{"formula": "Ga2SbAs", "sg": "Cm", "xc": "PET-OMat-S (machine-learned potential)", "alloy formation enthalpy from the P63mc parent compounds GaAs and GaSb [meV per atom]": 26.41}